At the r2SCAN meta-GGA level, H at the Σ5 symmetric tilt grain boundary on the (210) plane with [001] tilt axis in fcc Ag (energetically preferred site, 0.75 nm² of boundary area per solute atom) shows a nearest Ag neighbor distance of the H solute of 1.90 Å, a q_Bader of the H solute of -0.20 e and an atomic volume of the H solute (Voronoi) of 10.9 Å³.